Calculated properties

Within hybrid DFT (HSE06), N substituting for As in Al3PAsSb (space group C222) (8.33% N) is found to have a length of lattice vector a of 5.738 angstrom, a lattice constant b of 17.20 angstrom, a unit-cell edge length c of 5.721 angstrom, a mean dopant–neighbour distance over the 4 closest atoms of 2.024 angstrom and a change in average atomic volume of -2.112 %. Within DFT (r2SCAN), Ag substituting for Ni (next to 4 Ni and 8 Pt) in NiPt (space group C2/m) (1 in 16) is found to have a length of lattice vector a of 5.363 angstrom, a lattice constant b of 5.348 angstrom, a unit-cell edge length c of 7.917 angstrom, a mean dopant–neighbour distance over the 12 closest atoms of 2.725 angstrom and a change in average atomic volume of 1.659 %. Sn substituting for Cu in stannite Cu2CdGeSe4 (space group I-42m) (1 in 8) was studied in DFT (r2SCAN), where its length of lattice vector a equals 5.847 angstrom, its unit-cell edge length c equals 11.37 angstrom, its mean dopant–neighbour distance over the 4 closest atoms equals 2.837 angstrom and its change in average atomic volume equals 5.175 %. Within DFT (PBEsol), Ta2NbW2Mo4 (space group C2/m) is found to have a length of lattice vector a of 13.55 angstrom, a lattice constant b of 3.174 angstrom, a unit-cell edge length c of 7.100 angstrom, a ρ of 13.84 g/cm^3, an average distance from each atom to its closest neighbor of 2.718 angstrom and a β (conventional cell) of 108.5 deg. Within DFT (r2SCAN), Hf4Ru3Ir (space group I4/mmm) is found to have a length of lattice vector a of 4.590 angstrom, a unit-cell edge length c of 12.88 angstrom, a ρ of 14.80 g/cm^3, an average distance from each atom to its closest neighbor of 2.801 angstrom and a minimum interatomic distance of 2.798 angstrom. Within DFT (r2SCAN), Mg substituting for Ta in TaSi2 (space group P3212) (1 in 9) is found to have a length of lattice vector a of 4.774 angstrom, a unit-cell edge length c of 6.615 angstrom, a mean dopant–neighbour distance over the 10 closest atoms of 2.730 angstrom and a change in average atomic volume of 0.766 %. Within DFT (r2SCAN), Ir₄SrZn₈ (space group C2/m) is found to have a length of lattice vector a of 10.27 angstrom, a lattice constant b of 8.618 angstrom and a unit-cell edge length c of 5.576 angstrom. In_Mn (site 2 of 3) in Cl₃CsMn (space group R3m) (substitution level 1/6) was studied in DFT (PBEsol), where its length of lattice vector a equals 7.246 angstrom, its unit-cell edge length c equals 27.22 angstrom, its mean dopant–neighbour distance over the 6 closest atoms equals 2.715 angstrom and its change in average atomic volume equals 3.675 %. Within DFT (r2SCAN), Bi_Sn in Al₅Ba₅Sn (space group P-6m2) (substitution level 1/4) is found to have a length of lattice vector a of 6.062 angstrom, a unit-cell edge length c of 11.26 angstrom, a mean dopant–neighbour distance over the 5 closest atoms of 3.595 angstrom and a change in average atomic volume of 0.072 %. AlHf₉In₂ (space group P4/mmm) was studied in DFT (r2SCAN), where its length of lattice vector a equals 4.383 angstrom and its unit-cell edge length c equals 13.14 angstrom. Within hybrid DFT (HSE06), BaF₆GaNa (space group P312) is found to have a length of lattice vector a of 5.590 angstrom and a unit-cell edge length c of 5.391 angstrom. A (110) film of TiTe4 (about 14 Å thick) was studied in DFT (PBEsol), where its length of lattice vector a equals 6.676 angstrom, its lattice constant b equals 9.108 angstrom, its average distance from each atom to its closest neighbor equals 2.803 angstrom and its vertical distance between the top and bottom atoms equals 13.26 angstrom. Within DFT (r2SCAN), Mn_Ge in spinel GeNi₂O₄ (substitution level 1/8) is found to have a length of lattice vector a of 8.223 angstrom, a mean dopant–neighbour distance over the 4 closest atoms of 1.861 angstrom and a change in average atomic volume of 0.040 %. Experiment gives SbU (NaCl type, Fm-3m) a density of 9.98 g/cm³. Within DFT (PBEsol), SbU (space group Pm-3m) is found to have a length of lattice vector a of 3.666 angstrom, a ρ of 12.12 g/cm^3, an average distance from each atom to its closest neighbor of 3.175 angstrom and a minimum interatomic distance of 3.175 angstrom. In2Ga3As3Sb2 (space group Cm) was studied in DFT (r2SCAN), where its length of lattice vector a equals 14.16 angstrom, its lattice constant b equals 4.254 angstrom and its unit-cell edge length c equals 10.44 angstrom. Within hybrid DFT (HSE06), Mg₆NO₁₄W₃ (space group Cm) (middle pair) is found to have a length of lattice vector a of 10.17 angstrom, a lattice constant b of 11.40 angstrom, a unit-cell edge length c of 10.07 angstrom and a minimum N–N separation of 3.159 angstrom.